## V_O in a Ti3AlC(001)/a-HfO2/Ti3AlC(001) stack, 7.4 Å from the electrode's outer plane at interface 2, in the amorphous HfO2, at a site bonded to 3 Hf, 7.2×10¹³ per cm²
LAK results
remark: one site in one model; not checked against measurements
E_f at the electrode's E_F (O2 molecule reference): 6.22 eV
energy change on transferring O from this site to an interstitial site within the gate metal (negative if favorable): 2.16 eV
energy cost of moving oxygen from this site into an existing carbon vacancy in the electrode (negative when favourable): 0.77 eV
segregation energy of this site's O to the nearer interface (negative = segregation favored): 0.77 eV

## La incorporated in place of Hf in a stack of (010)-oriented monoclinic HfO2 between (110)-oriented tungsten electrodes with 5.6 additional O per nm², 10.6 Å from the electrode's outer plane at interface 2, in the monoclinic HfO2, at a site bonded to 7 O, 9.4×10¹³ per cm²
r2SCAN results
remark: one site in one model; includes a wider rearrangement of the stack; not checked against measurements
energy to form the defect with electrons exchanged at the electrode Fermi level and atoms with dhcp lanthanum and hcp hafnium: 1.24 eV